Simulation summary

According to ωB97M-V/SMD//B3LYP-D4, the fourth transition state in the aqueous oxidation of the Cd-S bond of Cd(OH)(H2O)2-SH (a cluster model of CdS) by Br2 (3 further explicit waters, etchant at 1 mol/L, multistep oxidation; at this point: Cd-O forms and Cd-S breaks) has a Cd-S Wiberg bond order (bond to the leaving group) of 0.06, an intrinsic atomic orbital charge on the central Cd of 1.50 e, an intrinsic atomic orbital charge on the leaving S of -0.58 e and a Cd-O Wiberg bond order (forming bond) of 0.07.